{"formula": "Ti2Cu", "sg": "I4/mmm", "xc": "SCAN", "density of electronic states g(E) within roughly 0.4 eV on either side of the Fermi level [states/eV per atom]": 0.666}
{"formula": "Ti2CSn MAX phase", "sg": "P6_3/mmc, #194", "case": "substitutional Sb impurity at the Sn site, under +1.6% of biaxial strain in the (0001) plane (on the ordered crystal's own axes), 1 in 8", "xc": "r2SCAN+D3(BJ)+SOC", "density of electronic states g(E) within roughly 0.4 eV on either side of the Fermi level [states/eV per atom]": 0.480}
{"formula": "C1 N1 Ti3 W1", "sg": "C2, #5", "xc": "DFT (PBE)", "density of electronic states g(E) within roughly 0.4 eV on either side of the Fermi level [states/eV per atom]": 0.510}
{"formula": "C3 Si4 Sn1", "sg": "Cm, #8", "xc": "DFT (r2SCAN)", "density of electronic states g(E) within roughly 0.4 eV on either side of the Fermi level [states/eV per atom]": 0.137}
{"formula": "Hf1 N2 V1", "sg": "P-6m2, #187", "case": "neutral interstitial H atom, 32-atom cell", "xc": "AM05", "density of electronic states g(E) within roughly 0.4 eV on either side of the Fermi level [states/eV per atom]": 0.595}
{"formula": "epsilon-Ti2N", "case": "neutral Ti vacancy, 24-atom cell", "xc": "DFT (PBE)", "density of electronic states g(E) within roughly 0.4 eV on either side of the Fermi level [states/eV per atom]": 0.629}
{"formula": "Au1 Cr2 Fe1 Te6", "sg": "R3, #146", "case": "neutral Cr vacancy (7-fold site), 30-atom cell", "xc": "rVV10", "density of electronic states g(E) within roughly 0.4 eV on either side of the Fermi level [states/eV per atom]": 0.729, "electron spin polarization in an energy window around EF [%]": -15.10, "total magnetic moment per cell [μB]": 18.97, "maximum local spin moment [μB]": 2.950}
{"formula": "Hf1 N3 Nb1 Ta1", "sg": "P2_1/m, #11", "xc": "AM05", "density of electronic states g(E) within roughly 0.4 eV on either side of the Fermi level [states/eV per atom]": 0.303}
{"formula": "Li1 Mg1 Sr4", "sg": "I422, #97", "case": "neutral Mg vacancy, 24-atom cell", "xc": "DFT (PBE)", "density of electronic states g(E) within roughly 0.4 eV on either side of the Fermi level [states/eV per atom]": 1.017}
{"formula": "C1 Ge4 Si1", "sg": "P3m1, #156", "xc": "GFN1-xTB (tight binding)", "density of electronic states g(E) within roughly 0.4 eV on either side of the Fermi level [states/eV per atom]": 0.159}
{"formula": "bunsenite (NiO)", "xc": "DFT (PBE)", "remark": "not the ground state", "density of electronic states g(E) within roughly 0.4 eV on either side of the Fermi level [states/eV per atom]": 0.583, "electron spin polarization in an energy window around EF [%]": -12.37, "maximum local spin moment [μB]": 1.450, "measured": "ordered moment = 1.9 μB (for Ni)"}
{"formula": "rock-salt TiC", "sg": "Fm-3m, #225", "case": "substitutional Ta impurity at the Ti site, 1 in 16", "xc": "AM05", "density of electronic states g(E) within roughly 0.4 eV on either side of the Fermi level [states/eV per atom]": 0.174}
{"formula": "1T-TiSe2", "sg": "P-3m1, #164", "xc": "optB88-vdW", "density of electronic states g(E) within roughly 0.4 eV on either side of the Fermi level [states/eV per atom]": 0.303}
{"formula": "C1 N3 Nb2 Ti2", "sg": "Pmmm, #47", "case": "substitutional vanadium impurity at the Ti site (next to 6 N), 1 in 8", "xc": "DFT (PBEsol)", "density of electronic states g(E) within roughly 0.4 eV on either side of the Fermi level [states/eV per atom]": 0.442, "electron spin polarization in an energy window around EF [%]": 5.35, "total magnetic moment per cell [μB]": 1.189, "maximum local spin moment [μB]": 1.040}
{"formula": "B2 MgAu", "xc": "WC", "density of electronic states g(E) within roughly 0.4 eV on either side of the Fermi level [states/eV per atom]": 0.276}
{"formula": "Al1 Ga2 N2 P1", "sg": "P3m1, #156", "case": "substitutional Ge impurity at the Ga site (next to 4 N), 6.25% Ge", "xc": "DFT (PBE)", "density of electronic states g(E) within roughly 0.4 eV on either side of the Fermi level [states/eV per atom]": 0.085}